{"formula": "SnGeSe4", "case": "sheet", "xc": "RPBE+SOC", "IP [eV]": 5.6}
{"formula": "Sn2AlBiO6", "sg": "Fm-3m", "xc": "DFT-PBEsol", "formation energy [eV atom⁻¹]": -1.4}
{"formula": "ZrGe2SiO8", "sg": "C2, No. 5", "xc": "DFT-PBEsol", "average electron effective mass [m_0]": 0.64}
{"formula": "Ba2SnZrO6", "sg": "P4/mmm, No. 123", "xc": "PBE+D3(BJ)-ATM", "formation energy [eV atom⁻¹]": -2.8}
{"formula": "Tl2LiInCl6", "sg": "P-3m1", "case": "at 6 GPa", "xc": "DFT (LDA)", "volume per atom [Å³ per atom]": 20}
{"formula": "MgGeSi2O7", "sg": "C2, No. 5", "xc": "DFT-PBE", "average Ge-site bond length (6 nearest neighbors) [Å]": 1.924}
{"formula": "AuCd4", "sg": "Ccce, No. 68", "xc": "PET-MAD-S 1.6 (machine-learned potential)", "volume per atom [Å³ per atom]": 23}
{"formula": "WN", "sg": "P-6m2, No. 187", "case": "same cell size and shape as TaN", "xc": "DFT-PBE", "average distance from each atom to its closest neighbor [Å]": 2.238, "average W-site bond length (6 nearest neighbors) [Å]": 2.238}
{"formula": "Al2AsSb", "sg": "R3m, No. 160", "case": "+6.75% shear deformation between [1-100] and [0001]", "xc": "DFT-PBE", "lowest zone-center optical phonon frequency (negative if imaginary) [cm⁻¹]": 58.14}
{"formula": "MgTiO3", "sg": "P4mm, No. 99", "xc": "vdW-DF", "theoretical smallest direct gap [eV]": 3.236, "experiment": "MgTiO3 (R-3): band gap 3.7 eV (298 K)"}
{"formula": "TiMoRe2", "sg": "Fm-3m, No. 225", "case": "(110) in-plane biaxial strain of -1%", "xc": "PET-OMat-S (machine-learned potential)", "strain energy per atom [meV per atom]": 4.645, "average in-plane normal stress (+ tensile, − compressive) [GPa]": -4.965}
{"formula": "B2 MgAu", "sg": "Pm-3m", "xc": "DFT-r2SCAN", "remark": "without LO-TO splitting", "highest Γ-point phonon frequency [cm⁻¹]": 200}